DFT results

formula	symmetry	case	method	result
MgPbSnTe3	P3m1	+1.5% uniaxial strain along [0001]	HSE06	calculated bandgap energy 0.31 eV
strontium dioxide	I4/mmm	at 6 GPa	HSE06	calculated bandgap energy 4.56 eV
Ni2In-type strontium difluoride	P63/mmc	at 6 GPa	B3LYP	calculated bandgap energy 8.94 eV
UFeAs2	P4/nmm	+1% uniaxial strain along [100]	PBEsol+SOC	net magnetization 0.03 Bohr magnetons per atom